a short-circuited TiB2(0001)/GaN(0001)/TiB2(0001) capacitor with a wurtzite film and B-terminated electrodes (8 cation planes thick, AlB2-type TiB2 strained to fit the film, abrupt single-domain model) was studied in RPBE on r²SCAN+rVV10 geometries (remark: not checked against measurements; the electrode is strained by up to 5.2%; carriers spilled into the film in r2SCAN+rVV10, so barriers and fields reflect a pinned band edge, not the interface), where its E⊥ in the film (normal to the film plane, negative if opposing P) equals 7.5 MV/cm.